First-principles data

We ran WC on an atomically thin sheet of CdMnBrCl3 (remark: doubtful) and found that its hole mass (harmonic mean over directions) is 1.393 m_e.
When Bi_{Te} (site 2 of 2) in rhombohedral IrSeTe [R3] (1 in 8) is calculated with PET-OMAD-S (machine-learned potential), the substitution energy is -0.2 eV.
We ran r2SCAN+D3(BJ)-ATM on V2AlC MAX phase [P63/mmc] and found that its density of states within about 0.4 eV of the Fermi level is 0.524 states/eV per atom.
When a (11-20)-oriented surface of trigonal CoPtCu [P3m1] (6.6 Å film) is calculated with MACE-MPA-0 (machine-learned potential), the surface energy is 1.8 J/m².